DFT results

N_O + H near the a-Al2O3/bixbyite-In2O3(001) interface, 0.1 Å into the bixbyite In2O3 from interface 1 | TASK (remark: one site in one model; shallow levels aren't counted; the passivant doesn't stay bonded at the defect; includes a wider rearrangement of the stack) | thermodynamically stable charge state q at E_F = E_v of bixbyite In2O3 4 e | thermodynamically stable charge state q at E_F = E_c of bixbyite In2O3 0.00 e